monoclinic CsRbO2Cl [Cm] / r²SCAN / lattice constant a: 7.725 Å / lattice constant b: 4.911 Å / lattice constant c: 8.074 Å / density: 3.234 g/cm³ / mean distance to the nearest neighbour: 2.396 Å / β of the conventional cell: 106.6 °
InGa3Al2N6 [Pmm2] / GGA-PBEsol / static permittivity: 10
tetragonal KMgAgTe2 [I-4m2] / r²SCAN / volume: 31 Å³/atom
orthorhombic Cu2O3 [Fdd2] / WC / volume: 10 Å³/atom
MgPtCu4 [F-43m] / PET-OMAD-S (machine-learned potential) / energy of formation: -0.2 eV/atom
tetragonal RbHgF [P4/nmm] / GGA-PBEsol / energy of formation: -1.7 eV/atom
tetragonal SrRhGe3 [I4mm] / GGA-PBEsol / resistivity times mean free path, ρλ (in the basal plane): 21.39 10⁻¹⁶ Ω m² / resistivity times mean free path, ρλ (along c): 14.21 10⁻¹⁶ Ω m² / Poisson's ratio (Hill average): 0.304 / longitudinal speed of sound in a polycrystal: 4.595 km/s / transverse speed of sound in a polycrystal: 2.439 km/s / elastic Debye temperature: 300.3 K
cubic La3CoSn [Pm-3m], (111) biaxial strain, ε = -0.8% / GGA-PBEsol / lowest optical phonon at the zone centre (negative if imaginary): 60.55 cm⁻¹
NaAl2BiO6 [R3] / r²SCAN+D3(BJ)-ATM (remark: without LO-TO splitting) / top optical phonon: 747 cm-1
tetragonal MnCoAl [P4/nmm] / WC / density of states within about 0.2 eV of the Fermi level: 0.830 states/eV per atom / spin polarisation near the Fermi level: -31.84 % / largest spin moment on one atom: 1.361 μB
tetragonal Cd4SSeTe2 [P-42m] / PBEsol+D3(BJ) (remark: doubtful: it includes the strain energy of another functional's geometry) / energy of formation: -0.4 eV/atom
monoclinic NaCP [Cc] / r²SCAN / mean electron mass: 0.75 m_e
MnNiP4 [P2/m] / PBEsol+SOC / density of states within about 0.2 eV of the Fermi level: 0.174 states/eV per atom
cubic Cs2HgSe [Fm-3m] / mBEEF (remark: doubtful) / hole mass (harmonic mean over directions): 1.332 m_e
orthorhombic Mg2CdHgS2Se2 [Pmm2], (010) biaxial strain, ε = -1.5% / r²SCAN / longest distance from Mg to its first shell of neighbours: 2.557 Å / strain normal to the (010) plane: 1.501 %
BaAgSiGe2 [I4mm] / GGA-PBEsol / density of states within about 0.2 eV of the Fermi level: 0.229 states/eV per atom / Drude plasma energy (mean over directions): 4.976 eV / Drude plasma energy (in the basal plane): 5.871 eV / resistivity times mean free path, ρλ (mean over directions): 19.62 10⁻¹⁶ Ω m² / resistivity times mean free path, ρλ (in the basal plane): 14.50 10⁻¹⁶ Ω m²